DFT results

compound	system	method	remark	core-level Ti 2p3/2 binding energy (from the Fermi level, calibrated to one measured line) [eV]
bare (100) face of TiN	surface Ti atom (bonded to 5 N, and to N of the adsorbate; 0.2 Å above the adsorbate-free surface's top heavy atom) beside the adsorbed product of the step Hf(NMe2)4 → Hf(NMe2)3* + NMe2*, coverage 0.86 × 10¹⁴ cm⁻²	r2SCAN ΔSCF on r2SCAN+rVV10 geometries	its lab check passed, but had no case like this; the program warned about the relaxation's electronic state; its calibration, in a metal, may not carry over; the product may have lower forms	455.23
bare C54-TiSi2(001)	surface Ti atom (bonded to H and 8 Si; 0.1 Å above the adsorbate-free surface's top heavy atom) beside intact adsorbed SiH4, coverage 0.64 per nm²	r2SCAN ΔSCF on r2SCAN+rVV10 geometries	its lab check passed, but had no case like this; the thin slab distorts; the surface is metastable, as it has a lower form; its calibration, in a metal, may not carry over	453.95